orthorhombic cesium lead bromide, uniaxial [001] strain of -2% by DD-r²SCANH → calculated energy gap 4.61 eV